* (110) face of silicon capped with chlorine atoms, reaction H(g) + Cl* → HCl(g) (abstraction by a radical) at a surface Si atom, 1.25 nm² supercell: RPBE//r²SCAN+rVV10 (remark: not checked against measurements; includes the strain of a crowded layer) adsorption energy of the reactant before it reacts (negative values mean binding) 0.08 eV, reaction energy after desorption of the gaseous product, relative to the separated reactants -1.52 eV, reaction energy to the adsorbed product state, referenced to the separated reactants, before desorption -1.38 eV, energy of desorption of the gaseous product -0.13 eV